Computed values

r2SCAN+rVV10 gives orthorhombic C15H12S4 [#18] a splitting of the top two valence bands of 0.00 eV.

r2SCAN shifted to the HSE06 gap gives elpasolite Rb2NaScF6 a direct absorption edge (α = 10 μm⁻¹) of 9.60 eV, a direct contribution to the absorption coefficient at 589 nm of 0.00 per μm and an ideal solar conversion efficiency of a 0.5 micron thick PV cell without phonon-assisted absorption of 0.0 %.

r2SCAN gives LaZn [Cmcm] an unscreened Drude plasma energy of 3.48 eV, a minimum unscreened plasma energy over polarizations of 2.60 eV, an energy of the lowest plasmon mode of 11.75 eV, a −Re(ε)/Im(ε) at a wavelength of 633 nm of 0.59, a fraction of incident sunlight absorbed by an opaque specimen of 35 % and a visible transmittance T_vis at a film thickness of 10 nm of 26 %.

r2SCAN+rVV10 predicts that tetragonal LaIn2Sb [#123] has a bulk modulus B0 of 57 GPa.

r2SCAN predicts that monoclinic PdAs2 [#15] has a shear modulus of 46.3 GPa, an elastic modulus of 118 GPa, a Poisson ratio (ν) of 0.28, a D_calc of 7.12 g/cc, a bulk modulus of 71.8 GPa and a universal anisotropy of 3.2. Experiment gives PdAs2 (pyrite, Pa-3) a density of 7.94 g/cm³ (298 K).

r2SCAN+rVV10 predicts that C20H10Cl2N2O2 [P-1] has a DOS effective mass md* of the conduction band of 2.9 mₑ, an effective density of states for electrons at T = 300 K of 1.2e+20 cm^-3, an energy distance from the lowest conduction band to the next of 1.12 eV, an effective hole mass of 13 mₑ, an effective hole mass for density of states calculations of 12 mₑ and an effective DOS Nv (T = 300 K) of 1e+21 cm^-3.

HSE06 predicts that KNi2S2 [I4/mmm] has a calculated energy gap for one spin direction of 3.18 eV.

r2SCAN predicts that tetragonal Ca2PdZn3Ga4 [#115] has an electric field gradient (EFG) Vzz at calcium nuclei of 0.62 ×10²¹ V/m², an asymmetry parameter η of the Ca EFG tensor of 0.68, a magnitude of the Ca quadrupole coupling constant of 0.611 MHz and a highest-frequency Ca NQR line of 0.125 MHz.